DFT results

[HSE06 hybrid DFT] MgScZr (space group P4/nmm), neutral Zr antisite on the Sc site, 24-atom supercell, referenced to the pure elements (remark: doubtful: it includes the strain energy of another functional's geometry): defect formation energy = 0.1 eV
[r2SCAN meta-GGA] Ag3Sb (space group P63/mmc): bulk modulus = 87 GPa
[DFT (PBEsol)] BaPtBi3 (space group Pmn21): lowest optical phonon at the zone centre (negative if imaginary) = 25.20 cm⁻¹
[PBEsol+SOC] BaTa2O6 (space group P-31m), Ru substituting for Ta, 25% Ru: net spin moment of the cell = 2.991 μB, largest spin moment on one atom = 1.966 μB, largest orbital moment on one atom, in size = 0.030 μB
[HSE06 hybrid DFT] Pt4ZnAl3 (space group I4/mmm), (100) slab, 8.0 Å thick film: calculated band gap = 0.0 eV
[HSE06 hybrid DFT] ZrPdGe (space group Pnma), (001) slab, 11.5 Å thick film: work function = 3.5 eV
[MACE-MPA-0 (machine-learned potential)] Ba2InO3F (space group P4/nmm): volume = 18 Å³ per atom
[DD-PBE0] ScAsO3 (space group R3m): calculated widest gap near the Fermi level = 6.364 eV, calculated gap between filled and empty levels = 6.364 eV
[MACE-MPA-0 (machine-learned potential)] ordered Hf0.8Zr0.2C (space group I4/m), (100) slab, 14.6 Å thick film: surface energy = 2.6 J/m²
[r2SCAN meta-GGA] NiSe (space group R-3m), freestanding sheet, 3 ML: density of states within about 0.2 eV of the Fermi level = 0.744 states/eV per atom
[HSE06 hybrid DFT] Y5RhPd4 (space group P4/mmm), (110) slab, 4.9 Å thick film: work function = 2.9 eV
[r²SCAN+SOC] LaThPt4Si4 (space group C2/m), substitutional As impurity at the Si site (site 2 of 2), 1 out of 12: density of states within about 0.4 eV of the Fermi level = 0.378 states/eV per atom
[DFT-LDA] CdCN2 (space group I-42d), (110) surface, 3.4 Å film (remark: doubtful: it includes the strain energy of another functional's geometry): surface energy = 0.4 J/m²
[SevenNet-0 (machine-learned potential)] Ag10FeCu5 (space group P4mm), middle dopant–dopant configuration: interaction energy of the pair (negative for attraction) = -0.006 eV
[DFT (PBEsol)] ZrInTe (space group I4/mmm): density of states within about 0.2 eV of the Fermi level = 0.435 states/eV per atom, shear modulus (Hill average) = 51.95 GPa, Young's modulus (Hill average) = 130.9 GPa, elastic constant C11 = 144.0 GPa, elastic constant C12 = 83.48 GPa, elastic constant C13 = 51.51 GPa
[DFT (PBEsol)] La2PdZn (space group P21/m): lowest optical phonon at the zone centre (negative if imaginary) = 41.45 cm⁻¹
[HSE06 hybrid DFT] RbIO2F2 (space group Pca21), neutral F vacancy (3-fold site), 24-atom supercell: calculated widest gap near the Fermi level = 1.785 eV, calculated gap between filled and empty levels = 1.785 eV, net spin moment of the cell = 1 μB, largest spin moment on one atom = 0.145 μB
[HSE06 hybrid DFT] TiV5W6 (space group Immm), (001) slab, 6.5 Å thick film: density of states within about 0.2 eV of the Fermi level = 0.796 states/eV per atom
[r2SCAN meta-GGA] L12 CrPt3, substitutional Cd impurity at the Pt site, 1 out of 24: density of states within about 0.4 eV of the Fermi level = 1.037 states/eV per atom, spin polarisation near the Fermi level = 52.41 %, net spin moment of the cell = 23.66 μB, largest spin moment on one atom = 3.193 μB
[HSE12s] FrLuSe2 (space group R-3m), (11-20) surface, 10.3 Å film: electron affinity = 1.9 eV
[HISS] Rh3Co7 (space group Amm2), (110) slab, 5.8 Å thick film (remark: doubtful: it includes the strain energy of another functional's geometry): surface energy = 1.3 J/m²
[OFR2] Ta2AlC MAX phase, substitutional Zr impurity at the Ta site, 2.78% Zr doping: density of states within about 0.4 eV of the Fermi level = 0.308 states/eV per atom
[r2SCAN meta-GGA] MoN2 (space group P-6m2), (11-20) slab, 14.4 Å thick film: surface energy = 3.3 J/m²
[HSE06 hybrid DFT] chalcopyrite-type ZnSiP2, substitutional B impurity at the Si site, 1 out of 8: calculated widest gap near the Fermi level = 1.922 eV, calculated gap between filled and empty levels = 0.000 eV [experiment: undoped ZnSiP2 (chalcopyrite, I-42d): band gap = 2.1 eV]